Simulation summary

[r²SCAN] SrIr2P2 in P3221, at 300 K: median heat-carrier MFP = 62 nm, median group speed of heat-conducting phonon modes = 2.2 km/s, median phonon lifetime (heat-carrying modes) = 27 ps